DFT results

Task: estimate the the study of a defect (r2SCAN, against HSE06's band edges) result for the point defect Fᵢ in hexagonal yttrium heptatantalate (YTa₇O₁₉) (P6̄c2, no. 188).
Answer: mid-gap defect formation energy in the most favourable chemical-potential limit 1.55 eV and formation energy of the interstitial with the Fermi level at midgap, referenced to the pure element -1.41 eV